Computed values

r2SCAN+rVV10 predicts that the reaction Ru(EtCp)2 → C14H17Ru* + H* (by C-H scission; Ru(EtCp)2 = bis(ethylcyclopentadienyl)ruthenium) at a full inhibitor layer of butyltrihydroxysilane (bound by Si(nBu)(OH)3 → SiC4H11O3* + ½ H2; 5.4 per nm²), less one molecule per cell, on bare Cu(111) (1.48 nm² cell) (remark: not checked against measurements; the inhibitors move aside, over an unknown barrier; the reference layer relaxed to a lower form) has a ΔE, separated reactants → adsorbed products of 1.96 eV. r2SCAN+rVV10 predicts that the reaction O-H* + WCl5 → O-WCl4* + HCl on H/O/TiN(111) with a full O layer on the next-layer N sites and an H:O ratio of 1:3, H sitting on O (simulation cell cross-section 0.93 nm²) (remark: other bonds change too) has a r(W–O) for the bond formed, product structure of 1.94 Å. rev-vdW-DF2//r2SCAN+rVV10 predicts that the reaction O-H* + Hf(MeCp)2Me(OMe) → O-Hf(MeCp)2Me* + MeOH (Hf(MeCp)2Me(OMe) = methoxo(methyl)bis(methylcyclopentadienyl)hafnium) on dried amorphous SiO2, with strained, exposed Si and 1.4 free OH per nm² (1.45 nm² cell) (remark: r2SCAN+rVV10 missed its lab check on barriers; one patch of a glass that a learned potential made; the slab has a lower form) has an energy barrier with respect to the adsorbed state of 1.28 eV and an apparent barrier (transition state vs. separated reactants) of -0.55 eV. transition-state theory on rev-vdW-DF2//r2SCAN+rVV10 gives bis(acetylacetonato)dioxomolybdenum adsorbed on a full inhibitor layer of acetylacetone (enol) (bound by Hacac → C5H7O2* + ½ H2; 2.7 per nm²) on bare W(110) (1.48 nm² cell) (remark: not checked against measurements; with estimated vibrations) a molecular desorption activation energy from the local Arrhenius slope at 250 °C of 0.63 eV, a log10 of the molecular desorption rate constant in s⁻¹ at 150 °C of 11.0 and a log10 of the molecular desorption rate constant in s⁻¹ at 250 °C of 12.4. transition-state theory on HSE06-D3(BJ)//r2SCAN+rVV10 gives the reaction O-H* + HfCl4 → O-HfCl3* + HCl at a full inhibitor layer of pinacolborane (bound by HBpin + H* → BC6H12O2* + H2; 3.3 per nm²), less one molecule per cell, on a-HfO2 with a surface OH coverage of 6.7 per nm² (cell footprint 1.19 nm², gas pressure set to 10 Pa) (remark: not checked against measurements; from a constrained structure, not a true saddle; one patch of a glass that a learned potential made; the rate leaves out the wait in a deeper state, so may be far too fast; the top may be a constrained point on the way into the layer; with estimated vibrations) a log10 of the site-normalised net rate (s⁻¹) at 150 °C, parallel reactions not considered of 4.2, a log10 of the site-normalised net rate (s⁻¹) at 250 °C, parallel reactions not considered of 4.1 and a log10 of the site-normalised net rate (s⁻¹) at 350 °C, parallel reactions not considered of 4.0. r2SCAN+rVV10 predicts that the reaction Hf(NEtMe)4 → C12H31HfN4* + H* (by C-H scission, on the surface's metal atoms; Hf(NEtMe)4 = tetrakis(ethylmethylamido)hafnium) on bare cubic TaN(100), distorted (1.54 nm² cell) (remark: this method missed its lab check on barriers; a structure isn't fully relaxed; the ideal slab's distortion is peculiar to this cell) has an energy barrier with respect to the adsorbed state of 1.12 eV and an apparent barrier (transition state vs. separated reactants) of -2.75 eV. transition-state theory on optB88-vdW//r2SCAN+rVV10 predicts that bis(cyclopentadienyl)cobalt adsorbed on a full inhibitor layer of (dimethylamino)trimethylsilane (bound by SiMe3(NMe2) → SiC5H14N* + ½ H2; 1.9 per nm²) on clean Ru(0001) surface (cell footprint 1.57 nm², gas pressure set to 10 Pa) (remark: not checked against measurements; with estimated vibrations) has a log₁₀ of the equilibrium fractional surface coverage of the undissociated molecule at 250 °C, reactions excluded of -6.1. r2SCAN+rVV10 gives tris(acetylacetonato)ruthenium adsorbed on clean Co(0001) surface (simulation cell cross-section 1.47 nm²) (remark: crowded by its periodic images; the adsorbed molecule has a nearly broken bond) an adsorption energy for molecular (undissociated) adsorption, negative if favourable of -2.82 eV. transition-state theory on rev-vdW-DF2//r2SCAN+rVV10 predicts that MoF6 adsorbed on a full inhibitor layer of (dimethylamino)trimethylsilane (bound by SiMe3(NMe2) → SiC5H14N* + ½ H2; 2.0 per nm²), less one molecule per cell, on clean Mo(110) surface (cell footprint 1.54 nm², gas pressure set to 10 Pa) (remark: not checked against measurements; with estimated vibrations) has a log₁₀ of the equilibrium fractional surface coverage of the undissociated molecule at 400 °C, reactions excluded of 0.0. optB88-vdW//r2SCAN+rVV10 gives tetrakis(tert-butoxo)hafnium adsorbed on bare NiAl(110) (0.92 nm² cell) (remark: not checked against measurements; crowded by its periodic images) an adsorption energy for molecular (undissociated) adsorption, negative if favourable of -2.10 eV. transition-state theory on optB88-vdW//r2SCAN+rVV10 gives the reaction O-H* + Ru(EtCp)2 → O-Ru(EtCp)* + EtCpH (Ru(EtCp)2 = bis(ethylcyclopentadienyl)ruthenium) at a full inhibitor layer of pyridine (bound by pyridine → pyridine*; 1.9 per nm²) on amorphous RuO2 film on Ru(0001) bearing 3.8 OH/nm² (model of the native oxide on Ru) (cell footprint 1.57 nm², gas pressure set to 10 Pa) (remark: not checked against measurements; an unconfirmed saddle; its electronic state is in doubt; one patch of a glass that a learned potential made; the reference layer relaxed to a lower form; the separated products may be too high; with estimated vibrations) a log10 of the site-normalised net rate (s⁻¹) at 150 °C, parallel reactions not considered of -7.5, a log10 of the site-normalised net rate (s⁻¹) at 250 °C, parallel reactions not considered of -5.5 and a log10 of the site-normalised net rate (s⁻¹) at 350 °C, parallel reactions not considered of -4.8. rev-vdW-DF2//r2SCAN+rVV10 gives the reaction Mo(C6H6)2 → Mo(C6H6)* + C6H6 on amorphous MoO3 with an OH density of 4.1 nm⁻², as a model of native Mo oxide (simulation cell cross-section 1.46 nm²) (remark: r2SCAN+rVV10 missed its lab check on barriers; a higher saddle may lie on the way; a lower path may exist; a structure isn't fully relaxed; from a constrained structure, not a true saddle; its electronic state is in doubt; one patch of a glass that a learned potential made; other bonds change too; the path was followed in a higher electronic state) an apparent barrier (transition state vs. separated reactants) of -1.03 eV. transition-state theory on r2SCAN+rVV10 predicts that the reaction Si-H* + Hf(NMe2)4 → Si-NMe2* + HfH(NMe2)3 (Hf(NMe2)4 = tetrakis(dimethylamido)hafnium) on β-phase Si3N4 (0001) facet with areal densities [Si-H] = 6.0 nm⁻² and [NH] = 6.0 nm⁻² (cell footprint 1.50 nm², gas pressure set to 10 Pa) (remark: this method missed its lab check on sticking probabilities; with estimated vibrations) has a log10 of the prefactor of the reaction from the adsorbed state in s⁻¹ at 250 °C of 10.0 and a lg(k/s⁻¹) for the reaction starting from the adsorbed state, 250 °C of -2.9. rev-vdW-DF2//r2SCAN+rVV10 predicts that the reaction O-H* + Hf(OtBu)4 → O-Hf(OtBu)3* + tBuOH (Hf(OtBu)4 = tetrakis(tert-butoxo)hafnium) on 4H-SiC(0001) with each outermost Si atom capped by a single OH (simulation cell cross-section 1.80 nm²) (remark: not checked against measurements; on the hexagonally stacked one of this polytype's two terraces; the gaseous product is hardly bound there) has a ΔE, separated reactants → adsorbed products of -0.94 eV. transition-state theory on r2SCAN+rVV10 gives the reaction HfCl4 → HfCl4* (between the inhibitors) at a full inhibitor layer of 3-hexyne (bound by hexyne + H* → C6H11*; 2.8 per nm²) on Cu2O(100) with 5.6 bridging OH/nm² (model of native copper oxide) (cell footprint 1.43 nm², gas pressure set to 10 Pa) (remark: not checked against measurements; a lower path may exist; from a constrained structure, not a true saddle; the top may be a constrained point on the way into the layer; with estimated vibrations) a log10 of the prefactor of the reaction from the adsorbed state in s⁻¹ at 250 °C of 13.8 and a lg(k/s⁻¹) for the reaction starting from the adsorbed state, 250 °C of -1.2. transition-state theory on rev-vdW-DF2//r2SCAN+rVV10 predicts that (benzene)(1,3-cyclohexadiene)ruthenium adsorbed on bare C54-TiSi2(001) (1.57 nm² cell, gas at 10 Pa) (remark: not checked against measurements; the adsorbed molecule has a nearly broken bond; the slab has a lower form) has a log₁₀ of the equilibrium fractional surface coverage of the undissociated molecule at 250 °C, reactions excluded of 0.0. transition-state theory on optB88-vdW//r2SCAN+rVV10 predicts that tricarbonyl(trimethylenemethane)ruthenium adsorbed on hydroxylated (0001) surface of hexagonal La2O3 with 10.0 OH groups per nm² (cell footprint 1.20 nm², gas pressure set to 10 Pa) (remark: not checked against measurements; includes a rearrangement of the surface; the slab has a lower form; the surface has many forms, and lower ones may exist) has a log₁₀ of the equilibrium fractional surface coverage of the undissociated molecule at 250 °C, reactions excluded of -6.3. transition-state theory on r2SCAN+rVV10 predicts that (cyclopentadienyl)tris(dimethylamido)hafnium adsorbed on Si(110) slab with one H adsorbed on each Si atom of the top layer (cell footprint 1.25 nm², gas pressure set to 10 Pa) (remark: not checked against measurements) has a log₁₀ of the equilibrium fractional surface coverage of the undissociated molecule at 250 °C, reactions excluded of -10.2. transition-state theory on ωB97M-V//r2SCAN+rVV10 predicts that the reaction O-H* + GaCl3 → O-GaCl2* + HCl at a full inhibitor layer of aniline (bound by aniline + OH* → C6H6N* + H2O; 4.5 per nm²), less one molecule per cell, on a-Al2O3 with a surface OH coverage of 7.2 per nm² (cell footprint 1.11 nm², gas pressure set to 10 Pa) (remark: not checked against measurements; one patch of a glass that a learned potential made; the slab has a lower form; with estimated vibrations) has a log10 of the site-normalised net rate (s⁻¹) at 150 °C, parallel reactions not considered of 3.3, a log10 of the site-normalised net rate (s⁻¹) at 250 °C, parallel reactions not considered of 3.3 and a log10 of the site-normalised net rate (s⁻¹) at 350 °C, parallel reactions not considered of 2.6. transition-state theory on r2SCAN+rVV10 (no better than guessing on published processes) gives the initial uptake of tetrakis(tert-butoxo)hafnium with no inhibitor on bare Cu(111) versus amorphous Si2N2O with 1.7 NH2, 3.4 OH and 3.4 NH per nm² (at 10 Pa precursor) (remark: this method missed its lab check on sticking probabilities; first steps on ideal surfaces, not a film's selectivity; one patch of a glass that a learned potential made; the slab has a lower form; this approach missed its lab check on selectivity) a log10 of the uptake rate ratio of Cu(111) to Si2N2O at 150 °C of 0.0 and a log10 of the uptake rate ratio of Cu(111) to Si2N2O at 250 °C of -0.3. transition-state theory on optB88-vdW//r2SCAN+rVV10 predicts that MoCl5 adsorbed on a full inhibitor layer of aniline (bound by aniline → C6H6N* + ½ H2; 2.4 per nm²) on clean Ta(110) surface (cell footprint 1.23 nm², gas pressure set to 10 Pa) (remark: not checked against measurements; the adsorbed precursor is ionized, so this holds only at about one per cell; with estimated vibrations) has a log₁₀ of the equilibrium fractional surface coverage of the undissociated molecule at 400 °C, reactions excluded of 0.0.